crystal & case & theory & remark & barrier to hop into a neighbouring Ni vacancy [eV] \\
\hline
V at an Ni site in a-Ni55W45 & averaged over the different sites & PBEsol on r²SCAN geometries & not checked against measurements; a learned potential made the glass; only 1 site gave a value; sites were chosen for an easy hop of the host's atom & 0.16 \\